Computed values

BaCaGaGe [Amm2] by r2SCAN meta-GGA => volume 30.8 Å³/atom
Mn3Cm2Sb3O14 [C2/m] by r²SCAN+U => calculated E_gap 1.26 eV
Ba2Ca2Bi2O [I4/mmm] by r²SCAN+rVV10 => electron occupation of the 2p subshell per oxygen atom 5.4, centre of gravity of the occupied O 2p states with respect to the top of the valence band -3.31 eV
CdSbAt [P2_1/m], 121Sb Mössbauer spectrum by r²SCAN+rVV10 => isomeric shift of Sb referred to InSb -0.62 mm/s, Mössbauer quadrupole coupling of antimony 13.61 mm/s, Sb-site Vzz -31.0 ×10²¹ V/m², ηQ(Sb) 0.49
SrPd2Al9 [P6/mmm] by r2SCAN meta-GGA => plasma frequency ωp 4.11 eV, RMS Fermi velocity 6.30 ×10⁵ m/s, figure of merit ρ0λ 19.9 ×10⁻¹⁶ Ω m², smallest principal plasma frequency 3.91 eV, maximum Drude plasma frequency 4.47 eV, figure of merit ρλ along the optimal transport axis 17.9 ×10⁻¹⁶ Ω m²
HfNbNi6 [P-6m2] by r2SCAN meta-GGA => ε2^inter(0.5 eV) 24, ε2^inter(0.75 eV) 22, ε2^inter(1 eV) 26, ε2^inter(1.25 eV) 39, ε2^inter(1.5 eV) 40, ε2^inter(2 eV) 40
Sr2Pt9Al16 [Immm] by r2SCAN meta-GGA => average Bader volume of Sr 17.8 Å³, average Bader volume of Pt 34.3 Å³, average Bader volume of Al 7.2 Å³
YPtSn [P-62m] by r2SCAN meta-GGA => Y-site Vzz 3.36 ×10²¹ V/m², ηQ(Y) 0.84, Sn-site Vzz 7.54 ×10²¹ V/m², ηQ(Sn) 0.57
Ba2SrBi2 [P4/mbm] by HSE06 hybrid DFT => calculated electronic band gap Eg with SOC included 0.00 eV
Na7PaO6 [R3] by r2SCAN meta-GGA => energy above the hull (EAH) 62 meV/atom, E_coh 4.33 eV atom⁻¹, mass per unit volume 4.05 g/cm3, SOC-corrected formation energy -2.128 eV atom⁻¹
MnPd9Ga2 [P4/mmm] by r2SCAN meta-GGA => minimum Pd–Ga interatomic distance 2.72 Å, minimum Pd–Pd interatomic distance 2.72 Å, minimum Mn–Pd interatomic distance 2.75 Å
NaUO2(BO3) [Pbcm] by HSE06 hybrid DFT => calculated smallest direct band-gap energy Eg,dir 3.92 eV, calculated electronic band gap Eg with SOC included 3.76 eV, calculated smallest direct gap including spin–orbit coupling (SOC) 3.76 eV
Ca2CdTeO6 [P21/c] by r2SCAN meta-GGA => E(VB) − E(VB−1) 0.00 eV
RbFe2PdCl8 [C2/m] by r²SCAN+U+rVV10 shifted to the HSE06 gap => photon energy hν at the 10 per micron onset of direct absorption 1.81 eV, ideal solar cell efficiency for a 0.5 μm thick absorber with direct absorption only 30.3 %
Mg2NiAu [P4/mmm] by r2SCAN meta-GGA => ε2^inter(3 eV) 9.2, ε2^inter(5 eV) 3.2
Y2In3Sn3 [Pmmm] by r2SCAN meta-GGA => Y-site Vzz -0.49 ×10²¹ V/m², ηQ(Y) 0.36